Calculated properties

YBiPuO<sub>2</sub> (#107); DFT-r2SCAN; computed bandgap energy: 0.00 eV
KCuPuBr<sub>6</sub> (#15); r2SCAN+U+rVV10; computed bandgap energy: 0.00 eV